At the Boltzmann equation in r2SCAN+U level, SnVO4 [P-421m] (temperature: 300) shows a mode-averaged phonon linewidth normalized by frequency at 300 K in r2SCAN with a Hubbard U correction of 2.5 % and a κC/(κP + κC) at T = 300 K (r2SCAN+U phonon BTE) of 6.57 %.